{"compound": "4H-carborundum", "system": "O_C-H_i complex, 4H polytype, charge 0, spin 1/2, on the quasi-cubic site of C, about C1 symmetry, nucleus: H with 2 Si at 1.55 to 1.74 Å, part of the defect, 1.74 Å from the atom with the most spin", "method": "DFT-HSE06", "remark": "this charge is never the stable one", "A_iso(¹H) [MHz]": -58.8, "¹H dipolar hyperfine coupling T (A∥ = a_iso + 2T) [MHz]": 18.2, "site spin magnetisation (Voronoi-cell integration) [electrons]": 0.088, "PAW-sphere s spin population of the atom [electrons]": -0.014, "l = 1 component of the spin population in the atom's PAW sphere [electrons]": 0.009}
{"compound": "α-quartz silicon dioxide", "space_group": "P3_221", "system": "Al_Si-H_i complex, charge +1, spin 1/2, about C1 symmetry, nucleus: H with 1 O at 0.98 Å, part of the defect, 3.33 Å from the atom with the most spin", "method": "PBEsol on HSE06 geometries", "remark": "HSE06, which gave the structure, may spread the hole too far", "A_iso(¹H) [MHz]": 0.11, "¹H dipolar hyperfine coupling T (A∥ = a_iso + 2T) [MHz]": 1.04, "site spin magnetisation (Voronoi-cell integration) [electrons]": -0.001}
{"compound": "rutile germanium oxide", "space_group": "P4_2/mnm", "system": "v_Ge-H_i complex, charge -2, spin 1/2, about Cs symmetry, nucleus: H with 1 O at 0.98 Å, part of the defect, 2.95 Å from the atom with the most spin", "method": "PBEsol on HSE06 geometries", "A_iso(¹H) [MHz]": -0.05, "¹H dipolar hyperfine coupling T (A∥ = a_iso + 2T) [MHz]": 1.43, "site spin magnetisation (Voronoi-cell integration) [electrons]": -0.001}
{"compound": "diamond cubic Si", "space_group": "Fd-3m", "system": "interstitial Fe next to interstitial H, charge +1, spin 1, about Cs symmetry, nucleus: H with 2 Si at 1.64 to 1.72 Å, part of the defect, 3.09 Å from the atom with the most spin", "method": "PBEsol on HSE06 geometries", "A_iso(¹H) [MHz]": -27.1, "¹H dipolar hyperfine coupling T (A∥ = a_iso + 2T) [MHz]": 2.06, "site spin magnetisation (Voronoi-cell integration) [electrons]": -0.025}
{"compound": "sapphire (aluminium oxide)", "system": "H_i-H_i complex, charge +1, spin 1/2, about C1 symmetry, nucleus: H with 1 H at 1.14 Å, part of the defect and with the most spin", "method": "DD-PBE0 on HSE06 geometries", "remark": "this charge is never the stable one", "A_iso(¹H) [MHz]": 1211, "¹H dipolar hyperfine coupling T (A∥ = a_iso + 2T) [MHz]": 9.86, "site spin magnetisation (Voronoi-cell integration) [electrons]": 0.489}
{"compound": "monoclinic hafnium dioxide", "space_group": "P2_1/c", "system": "C_O-H_i complex, charge 0, spin 1/2, on the O site with 3 Hf at a mean 2.08 Å, about C1 symmetry, nucleus: H with 1 C at 1.10 Å and 1 Hf at 2.24 Å, part of the defect, 1.1 Å from the atom with the most spin", "method": "DD-PBE0 on HSE06 geometries", "remark": "this charge is never the stable one", "A_iso(¹H) [MHz]": -34.9, "¹H dipolar hyperfine coupling T (A∥ = a_iso + 2T) [MHz]": -16.0, "site spin magnetisation (Voronoi-cell integration) [electrons]": 0.064}
{"compound": "hexagonal lanthanum(III) oxide", "space_group": "P-3m1", "system": "H_i-H_i complex, charge -1, spin 1/2, about C2 symmetry, nucleus: H with 6 O at 2.46 to 2.47 Å and 6 La at 2.71 to 2.77 Å, part of the defect and with the most spin", "method": "DD-PBE0 on HSE06 geometries", "remark": "this charge is never the stable one", "A_iso(¹H) [MHz]": 1151, "¹H dipolar hyperfine coupling T (A∥ = a_iso + 2T) [MHz]": 2.31, "site spin magnetisation (Voronoi-cell integration) [electrons]": 0.648}
{"compound": "zinc-blende SiGe", "system": "P_Si-H_i complex, an ordered alloy, charge +1, spin 1/2, about C3v symmetry, nucleus: H with 1 P at 1.50 Å and 1 Ge at 1.85 Å, part of the defect, 1.85 Å from the atom with the most spin", "method": "PBEsol on HSE06 geometries", "remark": "this charge is never the stable one; rough, as it's sensitive to the k-mesh", "A_iso(¹H) [MHz]": -6.66, "¹H dipolar hyperfine coupling T (A∥ = a_iso + 2T) [MHz]": 13.0}